Calculated properties

Within r2SCAN, a (11-20) film of Co3Cu (about 7 Å thick ({110} on the underlying cubic axes), with Pd for the outermost Cu) is found to have a magnetic moment per atom of 1.4 Bohr magnetons per atom.
A neutral S-on-Sn antisite defect in SnZnCu₂S₄ (P4̄2c) (vs. pure elements, 32 atoms/cell) was studied in PBEsol, where its formation enthalpy equals 2.9 eV.
Nb incorporated on the Re sublattice (site 1 of 2) in MoRe₃O₁₂ (Pmmm) (1/6 substitution) was studied in r2SCAN, where its mean density of states in a window of roughly ±0.4 eV centred on EF equals 0.166 states/eV per atom.
KCsSiH₆ (F4̄3m) was studied in PBEsol, where its harmonic mean of the directional hole effective masses equals 1.414 mₑ, its polycrystalline shear modulus in the Voigt-Reuss-Hill approximation equals 9.32 GPa, its E_Hill equals 23.99 GPa, its single-crystal elastic constant C11 equals 31.81 GPa and its single-crystal elastic constant C12 equals 12.31 GPa.
Co4AlSi3Ge4 (I-42m) was studied in r2SCAN, where its mean density of states in a window of roughly ±0.4 eV centred on EF equals 0.482 states/eV per atom and its E_mix (ref. CoSiGe and CoAlGe, both P4/nmm) equals -8.659 meV atom⁻¹.
Within r2SCAN, Al₃Pt₂Sr₂ (C2/m) is found to have a lattice constant a of 11.47 angstrom, a cell length b of 4.185 angstrom, a lattice parameter c of 7.551 angstrom, a volumetric mass density of 6.897 g/cc, an average distance from each atom to its closest neighbor of 2.724 angstrom and an angle β between the conventional lattice vectors a and c of 120.9 °.
Within r²SCAN+D3(BJ), Sc2ZrO (Cmmm) is found to have a mean density of states in a window of roughly ±0.4 eV centred on EF of 0.822 states/eV per atom.
Within SOGGA, an isolated sheet of CaSb₂F₁₂ is found to have an ionization potential of 10.6 eV.
Within r2SCAN, a neutral Co-on-Pt antisite in CoPtGe2 (P21/m) (32-atom cell, from the pure elements) is found to have a formation enthalpy of 1.1 eV.
Within r2SCAN, Sc2TeS (R3m) is found to have a lattice constant a of 3.814 angstrom, a lattice parameter c of 20.20 angstrom, a volumetric mass density of 4.886 g/cc, an average distance from each atom to its closest neighbor of 2.679 angstrom and a shortest interatomic distance of 2.569 angstrom.
Ag incorporated on the Ti sublattice in GaTi₂C MAX phase (P6₃/mmc) (1/16 substitution) was studied in MS1, where its mean density of states in a window of roughly ±0.4 eV centred on EF equals 0.461 states/eV per atom.
FeYF₆ (Fm3̄m) was studied in LDA, where its magnetic moment per atom equals 0.6 Bohr magnetons per atom.